Calculated properties

crystal & symmetry & case & functional & remark & result \\
\hline
PbCuPt2O6 & Cmmm & - & DFT-LDA & - & highest spin moment of any atom 0.000 μB \\
K2Ga2S3Se & R3m & - & rev-vdW-DF2 & - & V/N 29.9 Å3/atom \\
C8H9N3O2Se2 & P-1 & - & DD-RSH-CAM & - & calculated minimum direct band gap 4.691 eV \\
MgSn3O4 & P4mm & pressurized to 0.5 GPa & HSE06 hybrid DFT & - & calculated VBM–CBM gap 1.41 eV \\
β-tin Si & I41/amd & - & DFT-LDA & - & average DOS within approximately ±0.4 eV of the Fermi level 0.357 states/eV per atom \\
Sc2TeN & P4/mmm & - & PET-OMAD-S (machine-learned potential) & without LO-TO splitting & highest phonon wavenumber at q = 0 (without LO–TO splitting) 406 1/cm \\
GaBN2 & R3m & - & DFT-LDA & - & average ε∞ 5.394; n∞ (orientational average) 2.322; birefringence (ne − no) 0.058 \\
Hf5TaAg2 & P-4m2 & +2.4% uniaxial strain parallel to [001] & HSE06 hybrid DFT & - & calculated VBM–CBM gap 0.00 eV \\